{"formula": "tetragonal Ti2NiPd5", "sg": "I4/mmm", "xc": "RPA@r2SCAN", "TiPd3–TiNi3 mixing energy (Pm-3m endmembers as reference) [meV per atom]": 11.09}
{"formula": "Ti2Ni5Pd", "sg": "I4/mmm", "xc": "RPA@r2SCAN", "TiPd3–TiNi3 mixing energy (Pm-3m endmembers as reference) [meV per atom]": 31.68}